Calculated properties

According to r2SCAN meta-GGA, MgWTe₃O₁₂ (space group #3) has a m_e*[010] of 0.81 m₀, an electron effective mass m_e* at 2° from the (001) normal of 0.82 m₀ and an electron effective mass at 2° from the a axis of 1.4 m₀. At the r2SCAN meta-GGA level, BST 50/50 (BaSrTi₂O₆) (space group #107) shows a m_n* parallel to the (001) plane of 0.47 m₀ and an electron effective mass along c of 10 m₀. According to r²SCAN+U+rVV10, Cs₂AgVCl₆ (space group #12) has a m_e*[010] of 10 m₀. According to r²SCAN+rVV10, Mn₂Ga₂S₅ (space group #164) has a m_n* parallel to the (001) plane of 0.22 m₀ and an electron effective mass along c of 0.52 m₀. At the r²SCAN+rVV10 level, C₁₁H₁₁Cl₄N₃OPd (space group #2) shows an effective mass m_n* for electrons 11° away from [011] of 3.1 m₀, an effective mass m_n* for electrons 22° away from [110] of 4.7 m₀ and an effective mass m_n* for electrons 21° away from [1−11] of 18 m₀. According to r²SCAN+rVV10, Sr₃GeAs₄ (space group #62) has a m_e*[010] of 0.15 m₀, a m_e* along a of 4.2 m₀ and an electron effective mass along c of 4.2 m₀. At the r²SCAN+U level, double perovskite La₂CoFeO₆ (space group #148) shows a m_n* parallel to the (001) plane of 1.3 m₀ and an electron effective mass along c of 1.3 m₀. At the r2SCAN meta-GGA level, Rb₃Cd₂SbO₆ (space group #12) shows an electron effective mass m_e* at 2° from the (001) normal of 0.40 m₀ and an effective electron mass m*_e (⊥ to that direction) of 0.30 m₀.